benzene adsorbed on bare W(110), coverage 0.88 per nm², intact by vdW-DF2 => d_min(C_ads-W_surf) 2.33 Å